{"formula": "monoclinic HfO₂", "case": "S at the O position paired with Lu at the Hf position (S_{O}–Lu_{Hf}), charge 0, spin 1/2, on the O site with 3 Hf at a mean 2.08 Å, about C1 symmetry, nucleus: O with 3 Hf at 2.08 to 2.15 Å, 2.57 Å from the atom with the most spin", "xc": "HSE06", "remark": "this charge is never the stable one", "net p spin on the atom (in its PAW sphere) [electrons]": 0.023}
{"formula": "sapphire (Al₂O₃)", "case": "Si at the Al position paired with C at the O position (Si_{Al}–C_{O}), charge +1, spin 1, about C1 symmetry, nucleus: O with 4 Al at 1.86 to 1.99 Å, 2.68 Å from the atom with the most spin", "xc": "HSE06", "net p spin on the atom (in its PAW sphere) [electrons]": 0.030}